Compound  Space group  System  Theory  Remark  Result
hexagonal Zn (zinc metal)  P63/mmc  brittle cleavage parallel to the (0001) crystallographic plane  r2SCAN  this method missed its lab check; leaves out plastic flow and lattice trapping  Griffith critical stress intensity factor K_Ic 0.223 MPa m^0.5
SiO2  P3121  cleavage on the (0001) plane, α-quartz structure  r2SCAN  this method missed its lab check; may depend on the slab's thickness; the slab may have begun to change phase, so it may depend on the thickness; leaves out plastic flow and lattice trapping  ideally brittle (Griffith) mode I toughness, minimised over crack front orientation 0.35 MPa m^0.5; ideally brittle (Griffith) mode I toughness, maximised over crack front orientation 0.352 MPa m^0.5
cubic TaC (tantalum monocarbide)  Fm-3m  brittle cleavage parallel to the (111) crystallographic plane  r2SCAN  this method missed its lab check; leaves out plastic flow and lattice trapping  ideally brittle (Griffith) mode I toughness, minimised over crack front orientation 1.93 MPa m^0.5; ideally brittle (Griffith) mode I toughness, maximised over crack front orientation 1.94 MPa m^0.5
cubic CoAl (cobalt monoaluminide)  Pm-3m  brittle cleavage parallel to the (111) crystallographic plane  r2SCAN  this method missed its lab check; r2SCAN probably overstates the clean faces' magnetism; leaves out plastic flow and lattice trapping  Griffith critical stress intensity factor K_Ic 1.43 MPa m^0.5
cubic GaSb (gallium(III) antimonide)  F-43m  brittle cleavage parallel to the (110) crystallographic plane  r2SCAN  this method missed its lab check; leaves out plastic flow and lattice trapping  ideally brittle (Griffith) mode I toughness, minimised over crack front orientation 0.307 MPa m^0.5; ideally brittle (Griffith) mode I toughness, maximised over crack front orientation 0.329 MPa m^0.5
cubic TiN (titanium mononitride)  Fm-3m  brittle cleavage parallel to the (311) crystallographic plane  r2SCAN  this method missed its lab check; r2SCAN probably overstates the clean faces' magnetism; leaves out plastic flow and lattice trapping  ideally brittle (Griffith) mode I toughness, minimised over crack front orientation 1.61 MPa m^0.5; ideally brittle (Griffith) mode I toughness, maximised over crack front orientation 1.62 MPa m^0.5
hexagonal Co (cobalt metal)  P63/mmc  brittle cleavage parallel to the (10-10) crystallographic plane  PBEsol  this method missed its lab check; leaves out plastic flow and lattice trapping  ideally brittle (Griffith) mode I toughness, minimised over crack front orientation 1.34 MPa m^0.5; ideally brittle (Griffith) mode I toughness, maximised over crack front orientation 1.38 MPa m^0.5
Rh  Fm-3m  cleavage on the (110) plane  r2SCAN  this method missed its lab check; r2SCAN probably overstates the clean faces' magnetism; leaves out plastic flow and lattice trapping  ideally brittle (Griffith) mode I toughness, minimised over crack front orientation 1.49 MPa m^0.5; ideally brittle (Griffith) mode I toughness, maximised over crack front orientation 1.57 MPa m^0.5